Formula, Space group, Method, States at the Fermi level [per eV per atom]
Pd4Cu2B, C2/m, r2SCAN meta-GGA, 0.32